Simulation summary

rhombohedral Al₂CS (R3m, no. 160) / GGA-PBEsol / calculated direct gap Eg,dir: 1.741 eV
monoclinic B₄N₃P (Cm, no. 8), (010) surface, t_film = 5.5 Å / HSE06@PBE (remark: doubtful: the cells may differ in a second way, such as a distortion that only some of them made, so their differences needn't come from the stated change) / calculated direct gap Eg,dir: 3.948 eV
orthorhombic BAl₂P₂As (Imm2, no. 44) / PBE0@PBE / calculated direct gap Eg,dir: 2.776 eV
orthorhombic ordered Sn₀.₅Si₀.₅O₂ (Cmmm, no. 65) / HSE06@PBE / calculated direct gap Eg,dir: 3.696 eV
TlGaAlP3 (Imm2), (010) surface, 4.0 Å film / DFT-LDA / calculated direct gap Eg,dir: 1.350 eV
2H-SnS2 (P-3m1), sheet, 1 layer / LDA (VWN) / calculated direct gap Eg,dir: 1.657 eV [experiment: bulk SnS2 (CdI2 type (C6), P-3m1): smallest direct gap 2.88 eV (direct transition, optical absorption)]
TiO₂(B), (001) surface, t_film = 19.0 Å / DFT-LDA (remark: doubtful: the k-points may have missed a band edge, or a crossing of bands) / calculated direct gap Eg,dir: 2.885 eV [experiment: bulk TiO2 (anatase, I41/amd): smallest direct gap 3.5 eV]
rhombohedral Hg₂AsI (R3m, no. 160), (112̄0) surface, t_film = 6.7 Å / DFT-LDA / calculated direct gap Eg,dir: 1.482 eV
monoclinic ordered GeSe₀.₅Te₀.₅ (Cm, no. 8), (010) surface, t_film = 10.1 Å / HSE06@PBE / calculated direct gap Eg,dir: 1.386 eV
orthorhombic YbH₂ (Pnma, no. 62), (110) surface, t_film = 4.4 Å / r²SCAN (remark: 4f levels left out) / calculated direct gap Eg,dir: 3.458 eV
fluorite-type PbF₂, (111) surface, t_film = 10.2 Å / optB88-vdW (remark: doubtful: the cell isn't fully relaxed) / calculated direct gap Eg,dir: 4.356 eV [experiment: bulk PbF2 (CaF2 type, Fm-3m): band gap 5.0 eV (approximate)]
orthorhombic ordered Hf₀.₅Ti₀.₅S₂ (Cmmm, no. 65), (010) surface, t_film = 8.4 Å / HSE / calculated direct gap Eg,dir: 1.343 eV
rhombohedral SnBiSbTe₄ (R3m, no. 160) / HSE / calculated direct gap Eg,dir: 0.493 eV
monoclinic ordered Ge₀.₂₅Si₀.₇₅ (P2/m, no. 10), (001) surface, hydrogen-terminated film, 13.4 Å thick / r²SCAN / calculated direct gap Eg,dir: 0.873 eV
3C-SiC, (110) surface, hydrogen-terminated film, 6.2 Å thick / GGA-PBEsol / calculated direct gap Eg,dir: 2.334 eV [experiment: bulk SiC (cubic, F-43m): smallest direct gap 6.0 eV (300 K)]
InGaAlAs₃, (010)-oriented slab, ~10 Å slab cut parallel to {100} of the tetragonal parent structure, with Sb occupying the outermost As sites / HSE06@PBE / calculated direct gap Eg,dir: 1.048 eV